First-principles data

Calculations on an ordered monolayer of the thiol C11H24S (R-SH → RS* + ½ H2, R = undecyl) on clean copper (100) surface with r²SCAN+rVV10 on rev-vdW-DF2 geometries (remark: not checked against measurements; without the metal adatoms that real thiolates bind; a small difference, which magnifies errors) yield a reaction energy per added molecule (on going from 3.94 to 4.51 per nm², negative if favourable) of -2.2 eV and a reaction energy per added molecule (on going from 4.51 to 5.26 per nm², negative if favourable) of -2.6 eV.
Calculations on an ordered monolayer of the phosphonic acid C8H19O3P (R-PO(OH)2 → RPO3H* + ½ H2, R = octyl) on clean TiN(100) surface with r²SCAN+rVV10 on rev-vdW-DF2 geometries (remark: not checked against measurements; a small difference, which magnifies errors) yield a reaction energy per added molecule (on going from 3.20 to 3.74 per nm², negative if favourable) of -4.4 eV and a reaction energy per added molecule (on going from 3.74 to 4.48 per nm², negative if favourable) of -4.1 eV.
With optB88-vdW on rev-vdW-DF2 geometries, we obtain for an ordered monolayer of the amine C8H19N (R-NH2 → RNH2*, R = octyl) on bare α-Al2O3(0001) (remark: not checked against measurements; a small difference, which magnifies errors) a reaction energy per added molecule (on going from 2.56 to 3.41 per nm², negative if favourable) of -2.2 eV and a reaction energy per added molecule (on going from 3.41 to 5.11 per nm², negative if favourable) of -2.0 eV.
Calculations on an ordered monolayer of the thiol C10H5F17S (R-SH → RS* + ½ H2, R = 1H,1H,2H,2H-perfluorodecyl) on clean molybdenum (110) surface with rev-vdW-DF2 (remark: not checked against measurements; a small difference, which magnifies errors) yield a reaction energy per added molecule (on going from 2.38 to 2.86 per nm², negative if favourable) of -3.1 eV and a reaction energy per added molecule (on going from 2.86 to 3.58 per nm², negative if favourable) of -2.7 eV.
Calculations on an inhibitor layer of acetic acid (bound by AcOH + OH* → C2H3O2* + H2O) on amorphous MoO3 with 4.1 OH per nm² (a model of molybdenum's native oxide) (1.46 nm² cell) with optB88-vdW//r²SCAN+rVV10 (remark: r2SCAN+rVV10 missed its lab check on layers' densities and losses; one patch of a glass that a learned potential made; the full layer is unfavourable at 200 °C and 100 Pa) yield a reaction energy per added molecule (from 3.4 to 4.1 per nm²) of 0.48 eV.
With optB88-vdW//r²SCAN+rVV10, we obtain for an inhibitor layer of butanethiol (bound by BuSH + NH2* → C4H9S* + NH3) on aminated monoclinic HfO$_{2}$(001) with 3.8 × 10¹⁴ cm⁻² bridging NH$_{2}$ and 3.8 × 10¹⁴ cm⁻² bridging OH (lateral cell area: 1.06 nm²) (remark: r2SCAN+rVV10 missed its lab check on layers' densities and losses; the slab has a lower form) a reaction energy per added molecule (from 0 to 0.9 per nm²) of -0.31 eV, a reaction energy per added molecule (from 0.9 to 1.9 per nm²) of -0.44 eV, a reaction energy per added molecule (from 1.9 to 2.8 per nm²) of -0.54 eV and a reaction energy per added molecule (from 2.8 to 3.8 per nm²) of -0.64 eV.
With r²SCAN+rVV10, we obtain for an inhibitor layer of 1,3-diisopropylimidazol-2-ylidene (bound by IiPr + H* → C9H17N2*) on a-SiO$_{2}$ slab with 4.1 surface OH per nm² (lateral cell area: 1.45 nm²) (remark: this method missed its lab check on layers' densities and losses; one more molecule would fit; one patch of a glass that a learned potential made; the slab has a lower form) a reaction energy per added molecule (from 0 to 0.7 per nm²) of -2.48 eV and a reaction energy per added molecule (from 0.7 to 1.4 per nm²) of -1.76 eV.
With r²SCAN+rVV10, we obtain for an inhibitor layer of trimethylamine (bound by NMe3 → C3H8N* + ½ H2) on pristine W(110) (lateral cell area: 1.48 nm²) (remark: this method missed its lab check on layers' densities and losses) a reaction energy per added molecule (from 0 to 0.7 per nm²) of -1.50 eV, a reaction energy per added molecule (from 0.7 to 1.3 per nm²) of -1.34 eV, a reaction energy per added molecule (from 1.3 to 2 per nm²) of -1.13 eV and a reaction energy per added molecule (from 2 to 2.7 per nm²) of -1.19 eV.
Calculations on an ordered monolayer of the thiol C12H10S (R-SH → RS* + H*, R = biphenyl-4-yl, H* on a surface anion) on pristine m-WO$_{3}$(001) with r²SCAN+rVV10 on rev-vdW-DF2 geometries (remark: not checked against measurements; a small difference, which magnifies errors; at one density or more, protons moved, so the layer isn't quite the equation's product) yield a reaction energy per added molecule (on going from 1.84 to 3.69 per nm², negative if favourable) of -1.6 eV.
Calculations on an ordered monolayer of the phosphonic acid C4H11O3P (R-PO(OH)2 → RPO3* + H2, R = butyl) on clean cobalt (0001) surface with optB88-vdW on rev-vdW-DF2 geometries (remark: not checked against measurements; a small difference, which magnifies errors) yield a reaction energy per added molecule (on going from 3.17 to 3.81 per nm², negative if favourable) of 0.6 eV and a reaction energy per added molecule (on going from 3.81 to 4.76 per nm², negative if favourable) of -4.2 eV.
Calculations on an ordered monolayer of the amine C6H7N (R-NH2 → RNH2*, R = phenyl) on bare Ru(0001) with r²SCAN+rVV10 on rev-vdW-DF2 geometries (remark: not checked against measurements; a small difference, which magnifies errors) yield a reaction energy per added molecule (on going from 3.17 to 3.97 per nm², negative if favourable) of -0.9 eV.
Calculations on an ordered monolayer of the amine C4H11N (R-NH2 → RNH2*, R = butyl) on clean (101) facet of anatase-phase TiO$_{2}$ with rev-vdW-DF2 (remark: not checked against measurements; a small difference, which magnifies errors) yield a reaction energy per added molecule (on going from 2.58 to 3.45 per nm², negative if favourable) of -1.4 eV and a reaction energy per added molecule (on going from 3.45 to 5.17 per nm², negative if favourable) of -1.2 eV.